Simulation summary

crystal  space group  method  compression modulus [GPa]
triclinic K2Ta15O32  P-1, #2  r²SCAN  126
rhombohedral Zr2Mn3Ni  R-3m, #166  r²SCAN  109
orthorhombic C3O6N8  P21212, #18  r2SCAN+rVV10  14
cubic CuMg3O4  Pm-3m, #221  r²SCAN  175
orthorhombic Hf2ZrSi2  Cmmm, #65  r²SCAN  146
orthorhombic CsNiCrF6  Imma, #74  r2SCAN+U  63
monoclinic ScTe5  P21/c, #14  r²SCAN  10
triclinic Ge(OH)Br  P-1, #2  r2SCAN+rVV10  16
tetragonal Ir5Pt  P4/mmm, #123  r²SCAN  356
orthorhombic Cr3B4  Immm, #71  GGA-PBEsol  319
trigonal NaZr3Te6  P-31m, #162  r²SCAN  22
tetragonal TlAg2GaSe4  I-4, #82  r2SCAN+rVV10  50